compound	space group	case	theory	remark	E_form [eV per atom]
monoclinic Ba2CaTaO6	C2/m	-	MACE-MPA-0 (machine-learned potential)	-	-2.95
trigonal Mg2Pb2SSe3	P3m1	-	HSE06 hybrid DFT	-	-0.90
InGaAl2N3P	Imm2	-	PET-OMat-S (machine-learned potential)	-	-0.51
rhombohedral SnGeSeTe	R3m	-	HSE06 hybrid DFT	-	-0.22
hexagonal VNiBi	P63/mmc	-	SevenNet-0 (machine-learned potential)	not the ground state	0.25
hexagonal Ca2Zn2GeSn	P-6m2	-	r2SCAN meta-GGA	-	-0.57
orthorhombic ZrSc2Pt3Cd3	Amm2	-	PET-OMAD-S (machine-learned potential)	-	-0.73
monoclinic Rb4Te3Se	Pm	-	DFT-LDA	doubtful: it includes the strain energy of another functional's geometry	-0.85
NiRuF6	P312	-	DFT (PBEsol)	-	-1.66
rhombohedral Na2MgHgF6	R3	R3-type order, 46% pairs of dissimilar atoms	r2SCAN meta-GGA	-	-2.81
orthorhombic copper cadmium tin selenide	Pmm2	-	r2SCAN meta-GGA	-	-0.42
hexagonal Zr3PtNiMnAl3	P-6	-	r2SCAN meta-GGA	-	-0.69